DFT results

formula  system  method  remark  result
amorphous In-Ga-Zn oxide (In:Ga:Zn = 2:3:1)  13 O atoms (those within 4 Å of the defect) at interstitial H (charge -1; as H on metal; nearest metals Ga at 1.6 Å, In at 2.2 Å, Ga at 3.0 Å, Zn at 3.0 Å and Ga at 3.3 Å)  DFT (r2SCAN)  not checked against measurements; a learned potential made the glass; usually not the lowest form at this charge; includes a lasting rearrangement of the glass; without the cell's charged background, about 0.2 eV higher per unit of positive charge  mean initial-state O 1s binding-energy shift (relative to the same atoms without the defect) -0.07 eV
Ru(0001), with a full layer of H in fcc hollows  O atom (in C2H2F3O2; bonded to C, and to 3 Ru of the surface) of reacted CF3COOH (turned into C2H2F3O2 (with H from the slab, on Ru)), coverage 0.99 per nm²  r2SCAN on r2SCAN+rVV10 geometries  other products may be lower  Bader charge of O (ground state) -1.08 e; Bader charge of O (with the core hole, counting its charge) -0.71 e; adsorbate's gain of Bader electrons with the core hole (which overstates the charge transfer) 0.52
the reaction CuH* + H* → Cu* + H2* on Al-terminated θ-CuAl2(001)  -  rev-vdW-DF2  this method puts whole depositions too far uphill; the surface itself rearranges  reaction energy (each species adsorbed separately) 0.37 eV
In_4 on hydroxylated α-Al<sub>2</sub>O<sub>3</sub>(0001) (15.3 bridging OH nm⁻²)  lowest-energy isomer identified, without surface reaction  r2SCAN+rVV10  this method missed its lab check  binding energy per atom against isolated adatoms (positive if bound) 0.72 eV; energy to detach one atom as an isolated adatom 1.39 eV; binding energy per atom against free atoms (positive if bound) 1.71 eV; energy to split into adsorbed clusters of 2 and 2 atoms 1.61 eV